At the DFT-HSE06 level, O vacancy close to the Si(111)/SiO₂ interface (a-SiO₂ side, 3.8 Å from interface 2, site with 2 Si nearest neighbors) (remark: one site in one model; a metastable level; this method missed its lab check) shows a +2/+1 trap level above the silicon valence band edge of 0.30 eV, an E_CBM(Si) − ε(+2/+1) of 0.82 eV, a Fermi level above the amorphous SiO₂ VBM at which charge states +2 and +1 have equal formation energy of 3.90 eV and an energy from the +2/+1 transition level up to the amorphous SiO₂ CBM of 3.57 eV.